First-principles data

Crystal & Case & Functional & Remark & Result \\
\hline
phosphorus on the silicon site near the HfSiO$_{4}$/silicon(001) interface & at a depth of 3.2 Å in Si, measured from interface 1 between its upper (001) face and HfSiO$_{4}$ & HSE06 & one site in one model; this method missed its lab check & transition level above valence band of Si (+1/0) 1.10 eV \\
Si$_{2}$N$_{2}$O/Si(001) interface with a nearby oxygen vacancy & distance to interface 1 = 4.0 Å, in a-Si$_{2}$N$_{2}$O, Si coordination number 2 & HSE06 & one site in one model; one charge is only metastable; this method missed its lab check & transition level above valence band of Si (+2/0) -0.46 eV; transition level below conduction band of Si (+2/0) 1.59 eV; transition level above valence band of amorphous Si2N2O (+2/0) 1.18 eV; transition level below conduction band of amorphous Si2N2O (+2/0) 3.83 eV; transition level above valence band of Si (+1/0) -1.20 eV; transition level below conduction band of Si (+1/0) 2.33 eV \\
V_Si(H)_4 complex in the near-interface region of Si$_{4}$O$_{5}$N$_{2}$ on Si(001) & 1.0 angstroms inside the silicon from interface 1 & r2SCAN & one site in one model; one charge is only metastable; the defect moves or rebonds away from this site; the same calculation in HSE06 missed its lab check & transition level above valence band of Si (+1/0) -1.11 eV \\
Au on Si's site with added H near the interface of SiO2 on Si(001) & 3.6 Å into the Si from interface 1 & TASK & one site in one model; not checked against measurements & transition level above valence band of Si (0/-1) 0.72 eV \\
S-substituted two-Si-backed N dangling bond in the interface region of Si$_{3}$N$_{4}$ on Si(001) & in the amorphous Si$_{3}$N$_{4}$, 0.4 Å away from interface 1 & r2SCAN & one site in one model; one charge is only metastable; the glass itself may hold the carrier; its depth differs with its charge; the same calculation in HSE06 missed its lab check & transition level above valence band of Si (+2/+1) -0.49 eV \\
interstitial oxygen near the interface between HfO$_{2}$ and Si(001) & 7.1 Å into the amorphous HfO2 from interface 2, the lower (001) face of Si against HfO2, bonded to 2 Hf + 1 O at charge 0, bonded to 3 Hf at charge -2 & HSE06 & one site in one model; one charge is only metastable; includes a wider rearrangement of the stack; not converged with the cell's size; its depth differs with its charge; this method missed its lab check & transition level above valence band of Si (0/-2) -1.17 eV; transition level below conduction band of Si (0/-2) 2.30 eV; transition level above valence band of amorphous HfO2 (0/-2) 1.45 eV; transition level below conduction band of amorphous HfO2 (0/-2) 4.10 eV \\